DFT results

a-InGaZnO (In:Ga:Zn = 1:4:1), Ga atom (bonded to 4 O; 3.08 Å from the defect) at an O vacancy with one H 2.0 Å away (charge -1; as H on metal; the missing O was bonded to 1 In and 2 Ga; the metals nearest to the vacant site are Ga at 1.5 Å, In at 1.6 Å, Ga at 2.3 Å, Ga at 3.3 Å and Zn at 3.6 Å)
functional: r²SCAN
remark: not checked against measurements; a learned potential made the glass; metals trap two of the electrons, and in HSE06 such forms are almost never as stable as charge +1; without the cell's charged background, about 0.2 eV higher per unit of positive charge; with the core hole its sign may differ
initial-state Ga 1s core-level shift (CLS) from the mean Ga binding energy in the defect-free film: 0.05 eV
initial-state ΔBE(Ga 1s) vs. the same atom without the defect: 0.03 eV

gas-phase reaction of RhH(PF3)3 with SiH2Cl2 giving the oxidative-addition product RhH(SiH2Cl)Cl(PF3)3
functional: ωB97X-D3(BJ)
remark: the path may end in a higher isomer of the product
net atomic charge of Rh in the product from Hirshfeld population analysis: 0.06 e

4H-SiC (space group P63mc), Ta on Si's site, 4H polytype, charge -1, spin 1, on the quasi-cubic site of Si, about C3v symmetry, nucleus: C with 4 Si at 1.88 Å, 4.22 Å from the atom with the most spin, mean of 6 alike
functional: HSE06
¹³C hyperfine tensor eigenvalue with the smallest absolute value: 6.76 MHz
intermediate-magnitude principal value of the ¹³C hyperfine tensor: 7.01 MHz
¹³C hyperfine principal value Azz (largest in magnitude): 8.31 MHz
core-polarization correction to the ¹³C Fermi-contact hyperfine coupling: -0.20 MHz

Ga2O3 in the amorphous state, O atom (bonded to 3 Ga; 2.45 Å from the defect) (the higher in coupling of 2 such) at an O vacancy holding two H (charge 0; as two H on metals; the missing O was bonded to 3 Ga; nearest metals Ga at 1.9 Å, Ga at 2.2 Å, Ga at 2.6 Å, Ga at 2.7 Å and Ga at 2.9 Å)
functional: r²SCAN
remark: such values missed their lab check; a learned potential made the glass
C_Q (e²qQ/h) of ¹⁷O: 5.92 MHz
EFG asymmetry parameter η: 0.33

TiRu (space group Pm-3m), Cr atom occupying a Ti lattice site (Cr_Ti), rich limits set by the pure elements or spontaneous vacancies, ignoring other compounds
functional: r²SCAN
remark: not checked against measurements
dissolution energy of Cr from bulk Cr (Ru-rich): 0.36 eV
dissolution energy of Cr from bulk Cr (Ti-rich): 2.06 eV

H-Ge(110) surface with each top Ge atom singly terminated, etch step (*Ge)(*GeH)2GeBr + HBr(g) → (*Ge)(*GeH)GeBr2 + *GeH2 (HBr breaking the Ge-Ge chain bond), 1.36 nm² cell
functional: r²SCAN+rVV10
length of the newly formed Ge–Br bond in the product: 2.38 Å
length of the newly formed Ge–H bond in the product: 1.55 Å

interstitial carbon near the Si(001)/SiO2 interface (model 2), 1.3 Å into the Si from interface 1, bonded to 3 Si at charge +1, bonded to 3 Si at charge -2
functional: HSE06
remark: one site in one model; its rebonding leaves an atom further out short of a bond; this method missed its lab check
Hubbard U of the defect level, U_eff, with q = -1 as the middle charge state: 0.00 eV

α-cristobalite SiO2(101) surface with 4.9 single silanol groups per nm², C atom (in C6H8Ir; bonded to 2 H and 2 C; one of 2 alike) of the adsorbed product of the step O-H* + Ir(MeCp)(chd) → O-Ir(chd)* + MeCpH (chd = 1,3-cyclohexadiene), coverage 0.61 per nm²
functional: r²SCAN on r²SCAN+rVV10 geometries
remark: the product may have lower forms
Bader charge on C in the ground state: 0.07 e
Bader atomic charge q(C) in the core-hole final state, hole charge counted: -1.08 e
Bader electrons gained by the adsorbate upon core-hole creation (overestimates the charge transfer): 0.11